Calculated properties

| crystal | symmetry | case | method | remark | highest Γ-point phonon frequency [cm^-1] |
|---|---|---|---|---|---|
| Ru2Y2Zn | Immm, orthorhombic | +2.4% [010]/[100] shear strain | hybrid DFT (HSE06) | without LO-TO splitting | 208 |
| CSiW2 | Pmc21, orthorhombic | - | DFT (PBEsol) | without LO-TO splitting | 689 |
| rubidium hexafluorotantalate | Fm-3m, cubic | - | DFT (PBEsol) | without LO-TO splitting | 685 |
| O8ScV2Y | I-4, tetragonal | under biaxial strain of +1.5% in the (001) plane, other dimensions fixed | DFT (PBEsol) | without LO-TO splitting | 808 |
| AlAsNi | F-43m, cubic | - | DFT (PBEsol) | without LO-TO splitting | 279 |
| AlLa2Mg | Fm-3m, cubic | using the MgY2Al cell parameters | DFT-LDA | without LO-TO splitting | 252 |
| Au2CaS4Si | Pmn21, orthorhombic | - | DFT (r2SCAN) | without LO-TO splitting | 544 |
| CoGe2Ir | Pmn21, orthorhombic | uniaxial [010] strain of +1% | hybrid DFT (HSE06) | doubtful: it relaxed to a cell whose proportions differ from the given one's by over 8%; without LO-TO splitting | 320 |
| Sn3GeS2Se6 | P3m1 | -1.2% uniaxial strain along [1-100] | r²SCAN+D3(BJ) | without LO-TO splitting | 336 |
| NbPt2 | Immm, orthorhombic | - | hybrid DFT (HSE06) | without LO-TO splitting | 200 |
| BaI6K2Sn | R3, rhombohedral | uniaxial strain ∥ [11-20]: +1.6%, transverse dimensions constant | hybrid DFT (HSE06) | without LO-TO splitting | 104 |
| ZrCuGa2 | P4/mmm | at 1.5 GPa | SG4 | without LO-TO splitting | 262 |
| K2Na2S3SeZr | Cm, monoclinic | - | DFT (PBEsol) | without LO-TO splitting | 379 |
| BeHgS4Zn2 | R3m, rhombohedral | - | DFT (PBEsol) | without LO-TO splitting | 591 |
| ClHfS2Tl | P21/m, monoclinic | - | DFT (r2SCAN) | without LO-TO splitting | 335 |
| pyrite-type magnesium peroxide | - | uniaxial [001] strain of -3% | MACE-MPA-0 (machine-learned potential) | without LO-TO splitting | 769 |